First-principles data

We ran DFT-HSE06 on SnSi7 (I-42m) (-2% biaxial strain in the (001) plane) and found that its calculated smallest direct gap is 1.246 eV.
We ran DFT-HSE06 on orthorhombic CaO₂ (Immm) (-1.5% isotropic strain within the (100) plane) and found that its calculated smallest direct gap is 4.664 eV.
When BaSnTeO6 (P-6c2) is calculated with r2SCAN+D3(BJ)-ATM, the calculated smallest direct gap is 3.736 eV.
We ran DFT-PBEsol on orthorhombic Mg₄ZnS₂Se₃ (Imm2) (-0.75% isotropic strain within the (001) plane) and found that its calculated smallest direct gap is 2.428 eV.